DFT results

formula & symmetry & functional & remark & formation energy [eV/atom] & lab value \\
\hline
wurtzite ZnO & P63mc & DFT (PBEsol) & - & -1.49 & formation enthalpy -84.4 kcal/mol (298 K) \\
TaZr2TiSi8 & Amm2 & LAK & doubtful: it includes the strain energy of another functional's geometry & -0.41 & - \\
Cs2LiGaI6 & P4/mmm & SevenNet-l3i5 (machine-learned potential) & - & -1.12 & - \\
Zr2HfC3 & P-3m1 & MACE-MPA-0 (machine-learned potential) & - & -0.93 & - \\
Sc11IrCo3 & Fm-3m & DFT (PBE) & - & -0.31 & - \\
cubic BaSnO3 & Pm-3m & RPBE & doubtful: it includes the strain energy of another functional's geometry & -1.97 & - \\
NbReSe2Te2 & P2/m & rev-vdW-DF2 & - & -0.30 & - \\
rock-salt LaAs & Fm-3m & vdW-DF-cx & doubtful: it includes the strain energy of another functional's geometry & -1.57 & formation enthalpy -73 kcal/mol (NaCl structure) \\
InGa2Sb2As & I-4m2 & PET-OMAD-S (machine-learned potential) & - & -0.13 & - \\
SrLuMn4O7 & Cc & PBE+U & - & -2.52 & - \\
Ba2OBr2 & Cmmm & DFT (PBE) & - & -2.31 & - \\
AlBNAs & P-6m2 & DFT-LDA & - & -0.32 & - \\